[RPBE//rev-vdW-DF2] reaction Ru(EtCp)2(g) + 14 O2(g) → Ru(s) + 14 CO2(g) + 9 H2(g) (remark: this method missed its lab check, putting depositions too far uphill): reaction energy without zero-point or thermal corrections = -53.83 eV, free energy change of the reaction at 200 °C, 1 bar of each gas = -59.40 eV, free energy change of the reaction at 300 °C, 1 bar of each gas = -60.30 eV, free energy change of the reaction at 400 °C, 1 bar of each gas = -61.24 eV
[r²SCAN+rVV10//rev-vdW-DF2] reaction 3 MoO2Br2(g) + 4 H2(g) → Mo(s) + 2 MoOBr3(g) + 4 H2O(g) (remark: this method missed its lab check, putting depositions too far uphill): reaction energy without zero-point or thermal corrections = -0.14 eV, free energy change of the reaction at 200 °C, 1 bar of each gas = 0.70 eV, free energy change of the reaction at 300 °C, 1 bar of each gas = 0.72 eV, free energy change of the reaction at 400 °C, 1 bar of each gas = 0.75 eV